DFT results

Within PET-OMAD-S (machine-learned potential), the Ga_In defect (site 2 of 4) in tetragonal In7P5As2 [No. 119] (1 in 14) is found to have an energy of substitution of -0.23 eV.

Within PET-OMAD-S (machine-learned potential), the As_Si defect in hexagonal V3C2Si [No. 194] (1 in 8) is found to have an energy of substitution of 0.34 eV.

Within SevenNet-l3i5 (machine-learned potential), the Pt_Ta defect in A15 Ta3Au [No. 223] (1 in 24) is found to have an energy of substitution of -0.51 eV.

Pt substituting for Au in Nb3Au2 [I4/mmm] (1 in 10) was studied in HSE06, where its energy of substitution equals -0.88 eV.

Within r2SCAN, Sb substituting for Te in MgCd3Te4 [P-43m] (1 in 16) is found to have an energy of substitution of 2.00 eV.

Within r2SCAN, the Li_Pd defect (site 3 of 3) in orthorhombic Pd5Au2Cu [No. 55] (1 in 20) is found to have an energy of substitution of -1.06 eV.

Within AM05, the Ta_Ag defect in chalcopyrite silver indium sulfide [No. 122] (1 in 10) (remark: doubtful: it includes the strain energy of another functional's geometry) is found to have an energy of substitution of 2.22 eV.

The Pd_Cu defect in tetragonal CZTSe [No. 121] (1 in 8) was studied in r2SCAN, where its energy of substitution equals 0.77 eV.

Within HSE06, the Pb_Ga defect in rhombohedral niobium gallium carbide [No. 166] (1 in 7) is found to have an energy of substitution of 1.06 eV.

Within PET-OMAD-S (machine-learned potential), Bi substituting for Sb in RbKNaSb [P-3m1] (1 in 8) is found to have an energy of substitution of 0.14 eV.

Within LDA, Cd substituting for Ag in AgCuIn2Te4 [I-42m] (1 in 4) (remark: doubtful: it includes the strain energy of another functional's geometry) is found to have an energy of substitution of 0.00 eV.

Within HSE06, Te substituting for Se in Pt3Bi2Se2 [I213] (1 in 8) is found to have an energy of substitution of 0.20 eV.

Within PBEsol, a vanadium-on-molybdenum substitution in monoclinic Ca2ScMoO6 [No. 12] (1 in 4) (remark: doubtful) is found to have an energy of substitution of -1.71 eV.

Within PBEsol, the Pd_Si defect in chalcopyrite cadmium silicon arsenide (1 in 8) is found to have an energy of substitution of 1.35 eV.

Within PET-OMAD-S (machine-learned potential), the Ag_Al defect in 211 MAX phase Nb2AlC (1 in 8) is found to have an energy of substitution of 1.25 eV.

Within vdW-DF-C09, the Te_P defect (site 2 of 3) in orthorhombic In7P3As3Sb [No. 44] (1 in 6) (remark: doubtful: it includes the strain energy of another functional's geometry) is found to have an energy of substitution of 0.48 eV.